When ordered Sn0.25Si0.75O2 in No. 65 is calculated with rigid-ion Morse (force field), the volume per atom is 9.2 Å³/atom.

We ran DSH on BaMg2O3 in No. 71 (external pressure of 2 GPa) and found that its calculated VBM–CBM gap is 6.17 eV.

We ran vdW-DF3-opt1 on ordered V2Se0.25S0.75 in No. 107 and found that its volume per atom is 14.3 Å³/atom.

We ran SCAN0 on RbZnSb in P-6m2 and found that its calculated VBM–CBM gap is 1.76 eV.

When PtTe in No. 166 (+1.6% (0001) biaxial strain, out-of-plane dimension fixed) is calculated with OFR2, the density of electronic states g(E) within roughly 0.2 eV on either side of the Fermi level is 0.476 states/eV per atom and the avg. Fermi velocity v_F is 7.594 10⁵ m/s.

When Cl2CsIn in No. 15 (at the lattice parameters of CsInBr2) is calculated with DFT (PBEsol) (remark: without LO-TO splitting), the highest phonon wavenumber at q = 0 (without LO–TO splitting) is 153 cm^-1.

When MnRuCoAl in F-43m is calculated with hybrid DFT (HSE06) (remark: doubtful), the lowest zone-centre optic mode frequency (negative when imaginary) is 175.9 cm^-1.

We ran DFT (PBEsol) on C2NNbZr2 in No. 164 and found that its in-plane ρλ product is 11.49 10⁻¹⁶ Ω m², its bulk resistivity × MFP, c direction is 18.52 10⁻¹⁶ Ω m², its Hill-averaged Poisson ratio is 0.219, its longitudinal acoustic velocity (polycrystalline average) is 8.429 km/s, its v_t (polycrystal) is 5.058 km/s and its Debye temperature from elastic wave velocities is 731.0 K.